| Formula | Space group | Functional | Reflectance at 450 nm [%] | Reflectance at 550 nm [%] | Reflectance at 633 nm [%] | Reflectance at 650 nm [%] |
|---|---|---|---|---|---|---|
| Au$_{2}$MgZn$_{4}$ | R$\bar{3}$m, rhombohedral | DFT (r2SCAN) | 61 | 60 | 80 | 81 |
| V5Cr4Ni | P4/mmm | DFT (r2SCAN) | 58 | 55 | 51 | 50 |
| Bi$_{2}$Cs$_{2}$SY$_{2}$ | I4/mmm, tetragonal | r2SCAN+rVV10 | 31 | 30 | 30 | 31 |
| Ba2Cd3In | Cm | DFT (r2SCAN) | 48 | 53 | 59 | 58 |